formula, case, theory, remark, result
CH3CCH adsorbed on the (131) surface of C54-phase TiSi2 with mixed Si/Ti termination (lattice parameters a < b < c), -, rev-vdW-DF2, this method missed its lab check, adsorption energy (negative if bound) -2.79 eV; formation energy (against CH4(g) and H2(g)) 2.05 eV
"Sn(NMe2)4 adsorbed on Ru(0001), with a quarter layer of O in hcp hollows (2×2)", 0.99 intact molecules per nm², rev-vdW-DF2, "not checked against measurements; at best metastable, as a reacted form is lower in r2SCAN+rVV10; a bond of the surface opens", adsorption energy (negative if bound) -2.79 eV
H2 adsorbed on bare α-quartz SiO2(0001) with siloxane-bridge termination, 0.70 intact molecules per nm², ωB97M-V//r²SCAN+rVV10, not checked against measurements, adsorption energy (negative if bound) -0.06 eV
"NH3 adsorbed on hydroxylated α-Al2O3(1-102), with 4.1 terminal OH and 4.1 bridging OH per nm²", "coverage 0.82 per nm², intact", ωB97M-V//r²SCAN+rVV10, not checked against measurements, adsorption energy (negative if bound) -1.98 eV
EtOH adsorbed on amorphous HfO2 with 6.7 OH per nm², 0.84 intact molecules per nm², RPA+rSE@PBEsol//r²SCAN+rVV10, "not checked against measurements; one small patch, and a learned potential made the glass", adsorption energy (negative if bound) -1.13 eV
"MgCp2 adsorbed on Si(111), with one CH3 on each top Si atom", 0.87 intact molecules per nm², ωB97M-V//r²SCAN+rVV10, not checked against measurements, adsorption energy (negative if bound) -0.43 eV
In(acac)3 adsorbed on bare wurtzite ZnO(10-10), 0.54 intact molecules per nm², HSE06-D3//r²SCAN+rVV10, "not checked against measurements; partly dissociated, with a bond stretched by over 18%", adsorption energy (negative if bound) -4.06 eV
"atomic Cl adsorbed on hydroxylated monoclinic ZrO2(-111), with 2.3 terminal OH, 2.3 bridging OH and 2.3 H2O per nm²", 0.75 adsorbates per nm², r²SCAN+rVV10, not checked against measurements, adsorption energy (negative if bound) -1.41 eV; adsorption energy (against half a free Cl2 molecule) -0.10 eV
"SiMe3(NMe2) adsorbed on hydroxylated bixbyite In2O3(111), with 3.4 bridging OH per nm²", 0.56 intact molecules per nm², RPBE-D3//r²SCAN+rVV10, not checked against measurements, adsorption energy (negative if bound) -0.80 eV
"HNMe2 adsorbed on fluorinated rutile TiO2(110), with 5.2 terminal F and 5.2 bridging F per nm²", 0.87 intact molecules per nm², rev-vdW-DF2//r²SCAN+rVV10, "not checked against measurements; depends on the slab's thickness; the surface is metastable, as it has a lower form", adsorption energy (negative if bound) -0.76 eV
SiCl(CH3)3 on the (110) surface of molybdenum, -, r²SCAN+rVV10//rev-vdW-DF2, the same calculation in rev-vdW-DF2 missed its lab check, "adsorption energy (negative if bound) -0.79 eV; formation energy (against CH4(g), SiH4(g), HCl(g) and H2(g)) -1.13 eV"
IrCl(CO)3 on the (111) surface of iridium, -, optB88-vdW//rev-vdW-DF2, the same calculation in rev-vdW-DF2 missed its lab check, "adsorption energy (negative if bound) -3.24 eV; formation energy (against Ir(s), CH4(g), H2O(g), HCl(g) and H2(g)) 2.68 eV"